DFT (r2SCAN) predicts that monoclinic C1 N1 Y4 (C2/m) has a modulus of rigidity (G) of 41 GPa and a Young's modulus of 105 GPa.

DFT (r2SCAN) gives Li3Ca2SbO6 (Fddd) a modulus of rigidity (G) of 40 GPa and a Young's modulus of 103 GPa.

r²SCAN+rVV10 predicts that ullmannite-type IrSbSe has a modulus of rigidity (G) of 92 GPa and a Young's modulus of 229 GPa.

DFT (r2SCAN) predicts that hexagonal In1 N2 Y3 (P63/mmc) has a modulus of rigidity (G) of 70 GPa and a Young's modulus of 173 GPa.

r²SCAN+rVV10 gives orthorhombic Ga1 Ge2 Mg6 (Immm) a modulus of rigidity (G) of 40 GPa and a Young's modulus of 95 GPa.

DFT (r2SCAN) predicts that cubic Ni13 Zn3 (Im-3m) has a modulus of rigidity (G) of 83 GPa and a Young's modulus of 217 GPa.

r²SCAN+rVV10 predicts that InSb2Se (C2/m) has a modulus of rigidity (G) of 12 GPa and a Young's modulus of 29 GPa.

DFT (r2SCAN) predicts that monoclinic K4 Nb15 O24 (C2/m) has a modulus of rigidity (G) of 88 GPa and a Young's modulus of 225 GPa.

DFT (r2SCAN) predicts that CsAsF4 (P21) has a modulus of rigidity (G) of 6 GPa and a Young's modulus of 15 GPa.

DFT (r2SCAN) predicts that orthorhombic Au2 O3 (Fdd2) has a modulus of rigidity (G) of 45 GPa and a Young's modulus of 119 GPa.

r²SCAN+rVV10 gives rhombohedral Pd2 Rh3 (R-3m) a modulus of rigidity (G) of 105 GPa and a Young's modulus of 277 GPa.

DFT (r2SCAN) gives Y3MgIn2 (Cmmm) a modulus of rigidity (G) of 32 GPa and a Young's modulus of 81 GPa.

DFT (r2SCAN) gives CuInSnSe4 (Imma) a modulus of rigidity (G) of 26 GPa and a Young's modulus of 69 GPa.

DFT (r2SCAN) predicts that cubic Al1 Co2 Fe1 (Fm-3m) has a modulus of rigidity (G) of 121 GPa and a Young's modulus of 303 GPa.

DFT (r2SCAN) gives Ti4GeN3 (P63/mmc) a modulus of rigidity (G) of 141 GPa and a Young's modulus of 350 GPa.

DFT (PBEsol) predicts that orthorhombic Nb1 O4 Ti1 (Cmmm) has a modulus of rigidity (G) of 98 GPa and a Young's modulus of 258 GPa.

r²SCAN+rVV10 gives monoclinic O2 Ti5 (C2/c) a modulus of rigidity (G) of 91 GPa and a Young's modulus of 233 GPa.

r²SCAN+rVV10 predicts that Mg4CdS5 (R3m) has a modulus of rigidity (G) of 19 GPa and a Young's modulus of 53 GPa.

DFT (r2SCAN) predicts that K3TbCl6 (P21/c) has a modulus of rigidity (G) of 7 GPa and a Young's modulus of 19 GPa.

r²SCAN+rVV10 predicts that orthorhombic Ca4 P5 Rh5 (Cmcm) has a modulus of rigidity (G) of 53 GPa and a Young's modulus of 140 GPa.

DFT (r2SCAN) predicts that tetragonal F1 Sb1 Sr1 Zn1 (P4/nmm) has a modulus of rigidity (G) of 18 GPa and a Young's modulus of 49 GPa.

DFT (PBEsol) predicts that V5SiB2 (I4/mcm) has a modulus of rigidity (G) of 184 GPa and a Young's modulus of 440 GPa.

DFT (PBEsol) gives orthorhombic Ge1 Y2 (Cmcm) a modulus of rigidity (G) of 34 GPa and a Young's modulus of 87 GPa.

r²SCAN+rVV10 gives monoclinic O4 W1 Zn1 (P2/c) a modulus of rigidity (G) of 60 GPa and a Young's modulus of 161 GPa.